Simulation summary

r2SCAN predicts that ScNbSi₂O₈ (I4̄m2, no. 119) has an effective mass of the hole polaron of 6.9 m_e.
r2SCAN gives LaBiO₂Se (P2₁/m, no. 11) an effective mass of the hole polaron of 3.2 m_e.
HSE06+SOC predicts that conduction electrons in LaSnF₇ (P2₁/c, no. 14) has a 300 K Seebeck coefficient when doped to 1e+21 carriers per cubic centimeter of -7 μV/K.
r2SCAN with HSE06 band edges gives Ti on Al's site in CaAl2SiO6 (Cc) (site 4a at 0.3 0.4 0.97, in the growth that favours it most) (remark: further charges may be stable) a formation energy for E_F in the middle of the band gap of -0.49 eV.
r2SCAN predicts that the 193Ir Mössbauer parameters of LaYIr₂B₂N₂ (P4mm, no. 99) has a quadrupole splitting ΔE_Q of Ir of 7.65 mm/s, an electric field gradient V_zz at Ir of 49.5 ×10²¹ V/m² and a η of the EFG at Ir of 0.08.
r2SCAN gives Ba₂Pt₄AuAs₃ (P4̄m2, no. 115) an electric field gradient V_zz at Au of 9.66 ×10²¹ V/m² and a η of the EFG at Au of 0.00.
r2SCAN gives SrOs₂P₂ (I4/mmm, no. 139) an electric field gradient V_zz at Os of 23.3 ×10²¹ V/m² and a η of the EFG at Os of 0.00.
HSE06+SOC gives YbB₆ (Pm3̄m, no. 221) an undoped electrical conductivity over relaxation time at 300 K of 13 ×10¹⁸ per Ω m s, an undoped electrical conductivity over relaxation time at 600 K of 28 ×10¹⁸ per Ω m s and an undoped electrical conductivity over relaxation time at 900 K of 42 ×10¹⁸ per Ω m s.